Computed values

According to DFT (r2SCAN), a-In-Zn-O (In:Zn = 1:2) containing an H_i defect (simulation cell of 156 atoms, sample ID 7) (remark: a learned potential made the glass; not checked against measurements; the RPA puts such levels lower in energy; corrected for the glass's own relaxation; the trap may ionise in a larger cell) has a defect level +1/-1 below EC (positive = below the CBM), with each charge state at its minimum-energy site of -0.85 eV. According to DFT (r2SCAN), an In atom (bonded to 6 O at 2.09 to 2.44 Å) in In2O3 (amorphous) (quenched sample no. 4, free of defects) (remark: such values missed their lab check, which had only other elements; a learned potential made the glass) has a QCC C_Q for In-115 of 235 MHz and an electric field gradient asymmetry parameter of 0.40.